First-principles data

| formula | method | remark | Eb of the adatom relative to the free atom (negative = bound) [eV] |
|---|---|---|---|
| individual Nb atom on an uncovered InP(110) substrate | rev-vdW-DF2 | the same calculation in r2SCAN+rVV10 missed its lab check on metal adatoms; the adatom is only metastable, as it can enter the surface; a lower site may have been missed; the adatom is metastable, as it's lower once it enters or rearranges the surface; it lies within the top layers, so is no ordinary adatom | -4.473 |
| isolated Zr adatom on single-layer hexagonal BN | rev-vdW-DF2 | the same calculation in r2SCAN+rVV10 missed its lab check on metal adatoms; a closer site of lower spin may have been missed | -1.110 |
| adsorbed Ni monomer on Ir(111) stretched biaxially by 1.5% | RPBE | the same calculation in r2SCAN+rVV10 missed its lab check on metal adatoms; functionals disagree on its spin | -3.589 |
| a single Co adatom on Ag(111) under 1.5% of biaxial tension | r2SCAN+rVV10 | this method missed its lab check on metal adatoms | -2.628 |
| single adatom of W on Cu(111) with one quarter of its top-layer sites taken by Si | GGA-PBEsol | the same calculation in r2SCAN+rVV10 missed its lab check on metal adatoms; functionals disagree on its spin; the added element's arrangement is assumed | -4.314 |
| one Ru adatom on monolayer WS2 stretched biaxially by 1.5% | GGA-PBEsol | the same calculation in r2SCAN+rVV10 missed its lab check on metal adatoms | -3.517 |
| single Ti adatom on Al(111) with both in-plane lattice constants reduced by 1.5% | RPBE | the same calculation in r2SCAN+rVV10 missed its lab check on metal adatoms | -3.007 |
| a single Mg adatom on Nb(110) | GGA-PBEsol | the same calculation in r2SCAN+rVV10 missed its lab check on metal adatoms | -1.913 |